Calculated properties

We ran PBEsol, with HSE06's band energies on AlReGe (P4/nmm) (carriers: holes) and found that its acoustic phonons' share of the holes' resistance, to the nearest 5% is 0.00 % and its holes' density-of-states mass on HSE06's bands is 0.56 mₑ.